When HfNbAs in P4/nmm is calculated with GGA-PBEsol, the resistivity times mean free path, ρλ (along c) is 19.08 10⁻¹⁶ Ω m².

We ran r²SCAN on Mg1 Zn1 Zr4 in P4/mmm and found that its resistivity times mean free path, ρλ (along c) is 24.27 10⁻¹⁶ Ω m².

We ran GGA-PBEsol on AlB2-type tantalum diboride in P6/mmm and found that its resistivity times mean free path, ρλ (along c) is 5.563 10⁻¹⁶ Ω m².

When Al1 Cd2 Zn3 in R-3m (in the Mg2Zn3Al lattice) is calculated with GGA-PBEsol, the resistivity times mean free path, ρλ (along c) is 7.653 10⁻¹⁶ Ω m².

When Ru2 Sb2 Y1 in I4/mmm is calculated with r²SCAN, the resistivity times mean free path, ρλ (along c) is 12.87 10⁻¹⁶ Ω m².

We ran GGA-PBEsol on Al2 Cu3 in I4/mmm and found that its resistivity times mean free path, ρλ (along c) is 11.87 10⁻¹⁶ Ω m².

When Ag2 Ba1 Ga3 in P6/mmm (in the BaAg2Sn3 lattice) is calculated with r²SCAN, the resistivity times mean free path, ρλ (along c) is 11.41 10⁻¹⁶ Ω m².

When Ag1 Mg1 Sn1 in I4mm is calculated with GGA-PBEsol, the resistivity times mean free path, ρλ (along c) is 9.910 10⁻¹⁶ Ω m², the Poisson's ratio (Hill average) is 0.412, the longitudinal speed of sound in a polycrystal is 3.392 km/s, the transverse speed of sound in a polycrystal is 1.313 km/s and the elastic Debye temperature is 161.3 K.

We ran GGA-PBEsol on Ge3 Lu1 Pt1 in I4mm (in the LaPtGe3 lattice) and found that its resistivity times mean free path, ρλ (along c) is 37.04 10⁻¹⁶ Ω m².

We ran r²SCAN on Ge1 La1 Ni1 in P4/nmm (in the LaRuGe lattice) and found that its resistivity times mean free path, ρλ (along c) is 41.48 10⁻¹⁶ Ω m².

We ran r²SCAN on Ge2 Rh3 in P-3m1 and found that its resistivity times mean free path, ρλ (along c) is 14.43 10⁻¹⁶ Ω m².

We ran r²SCAN on Mg2Ni3As in R-3m and found that its resistivity times mean free path, ρλ (along c) is 6.123 10⁻¹⁶ Ω m².